| Crystal | Symmetry | System | Theory | Remark | Result | measured |
|---|---|---|---|---|---|---|
| Cu6SnMoS8 | F-43m, cubic | sheared by +5.4% between the [110] and [001] axes | PBEsol | - | m_h* (harmonic average over directions) 0.421 mₑ; ΔE vs. the undeformed cell 5.503 meV atom⁻¹; shear stress τ 1.699 GPa | - |
| Ca4FeNi2C5 | C2/m, monoclinic | +3% (001) biaxial strain, out-of-plane dimension fixed | HSE06 | not the ground state; doubtful | ΔE vs. the undeformed cell 15.36 meV atom⁻¹; mean biaxial stress (tension positive) 4.568 GPa | - |
| In3Al3N4As2 | P3m1, trigonal | - | HSE06 | doubtful: it includes the strain energy of another functional's geometry | formation energy from the elements -0.26 eV per atom | - |
| NbVO5 | P4/nmm, tetragonal | - | PET-MAD-S 1.6 (machine-learned potential) | - | elastic stiffness coefficient c44 41.59 GPa; ν_H 0.252; v_L (polycrystal) 5.865 km s⁻¹; transverse elastic wave velocity in the polycrystal 3.376 km s⁻¹; θ_D from the mean sound velocity 468.3 K | - |
| C14H12Cl6Si2 | P-1, triclinic | biaxially strained by +1% in the (001) plane | HSE06+D3 | - | lattice constant a 6.504 Å; lattice parameter b 8.708 Å; lattice parameter c 9.461 Å; crystallographic density D_x 1.589 g/cm^3; average nearest-neighbor distance 1.318 Å; min. C–1NN distance 1.082 Å | - |
| IrSi | P2_1/c, monoclinic | - | r2SCAN | - | lattice constant a 4.603 Å; lattice parameter b 4.537 Å; lattice parameter c 5.761 Å; crystallographic density D_x 13.26 g/cm^3; average nearest-neighbor distance 2.395 Å; ∠(a, c) of the conventional cell 113.5 ° | IrSi (Pnma): density = 13.1 g/cm³ |
| CrPt7 | I4/mmm | - | OFR2 | - | electronic density of states near the Fermi level (within about 0.2 eV) 1.374 states/eV per atom; spin polarization near the Fermi level 34.38 %; largest on-site spin moment 2.817 μ_B | - |
| Cs2UO4 | I4/mmm, tetragonal | - | r2SCAN+D3(BJ) | - | lowest optical-branch frequency at the BZ center (negative for an imaginary mode) 68.84 cm-1; average high-frequency dielectric constant 3.842; directionally averaged long-wavelength refractive index 1.960; birefringence Δn (n_e − n_o) -0.197 | - |
| moissanite-6H (SiC) | - | sheared by +5.4% between the [11-20] and [1-100] axes | DD-RSH-CAM | - | calculated electronic band gap 2.61 eV | unstrained SiC (6H, P63mc): band gap = 2.9 eV (298 K) |
| C10H8Br2F2Sb2Ni | P-1, triclinic | - | rVV10 | - | formation energy from the elements -0.10 eV per atom | - |
| Ca2MoSeO8 | I-4, tetragonal | sheared by +3.6% between the [110] and [001] axes | HSE06 | - | calculated smallest direct gap 5.554 eV; ΔE vs. the undeformed cell 1.637 meV atom⁻¹; shear stress τ 1.286 GPa | - |
| PbSnMgTe3 | Imm2, orthorhombic | biaxially strained by +3% in the (100) plane | vdW-DF2 | - | volume per atom 37.1 Å^3/atom | - |
| LiAgScAlSe4 | Aem2 | - | HSE06 | - | calculated electronic band gap 1.59 eV | - |
| Y2PbC | P6_3/mmc, hexagonal | keeping the Y2SnC lattice | r2SCAN | - | average nearest-neighbor distance 2.699 Å; ⟨d_NN⟩ (Pb site, 12-fold coordination) 3.490 Å | - |
| CeRu2Si2 | I4/mmm, tetragonal | - | PBEsol+U+SOC | - | net magnetization 0.06 Bohr magnetons per atom | - |
| ordered Fe2Ga0.5Al2.5 | P4/mmm, tetragonal | NM calculation | HSE06 | - | calculated electronic band gap 0.00 eV | - |
| Sn2BiSbS5 | Cmc2_1, orthorhombic | - | r2SCAN | - | crystallographic density D_x 5.005 g/cm^3; average nearest-neighbor distance 2.639 Å; lattice constant a 3.949 Å; lattice parameter b 18.13 Å; lattice parameter c 13.50 Å; mean first-shell distance ⟨R⟩ for the S site 2.983 Å | - |
| Ir2Tl5 | C2/c | - | PET-OMat-S (machine-learned potential) | - | bulk elastic modulus 54 GPa | - |
| TaTiCo2 | P4/mmm | -1.5% uniaxial strain along [001] | PBEsol | - | volume per atom 13.2 Å^3/atom | - |
| ordered SnSe0.5Te0.5 | - | 2D sheet | HSE12 | - | calculated electronic band gap 0.94 eV | - |
| B20 CrGe | P2_13, cubic | external pressure of 3 GPa | TASK | - | electronic density of states near the Fermi level (within about 0.2 eV) 0.512 states/eV per atom; spin polarization near the Fermi level -44.31 %; largest on-site spin moment 2.172 μ_B | - |
| W6CoPtNi4 | Amm2, orthorhombic | -4.5% (100) biaxial strain, out-of-plane dimension fixed | HSE06 | - | calculated electronic band gap 0.00 eV | - |
| Bi4Se3Te3 | R3m | - | rev-vdW-DF2 | - | volume per atom 31.8 Å^3/atom | - |
| TiWMn4 | P-3m1, trigonal | - | MACE-MPA-0 (machine-learned potential) | without LO-TO splitting | maximum zone-center phonon frequency (no LO-TO splitting) 276 cm-1 | - |
| elpasolite Cs2KInF6 | Fm-3m | - | r2SCAN | - | volume per atom 19.9 Å^3/atom | - |
| TiCo2Si6 | P-3m1, trigonal | biaxially strained by -1% in the (11-20) plane | r2SCAN | - | volume per atom 13.7 Å^3/atom | - |
| AgC2N3 | Pnma | -3% biaxial strain in the (001) plane | r2SCAN | - | maximum distance from Ag to its first-shell neighbors 2.069 Å; lattice strain perpendicular to the (001) planes 4.485 % | - |
| SbP3 | R3, rhombohedral | - | OFR2 | - | volume per atom 22.3 Å^3/atom | - |
| Sr2PdAuIn4 | Amm2 | - | r2SCAN+rVV10 | - | electronic density of states near the Fermi level (within about 0.2 eV) 0.387 states/eV per atom | - |
| Y2CrTeO8 | Cmmm, orthorhombic | - | SOGGA11 | doubtful: it includes the strain energy of another functional's geometry | formation energy from the elements -1.90 eV per atom | - |
| Ta5AgIn4 | P4/mmm, tetragonal | external pressure of 4 GPa | LAK | - | electronic density of states near the Fermi level (within about 0.2 eV) 0.498 states/eV per atom | - |
| kesterite Cu2ZnGeS4 | I-4 | - | r2SCAN+D3(BJ) | - | volume per atom 18.2 Å^3/atom | - |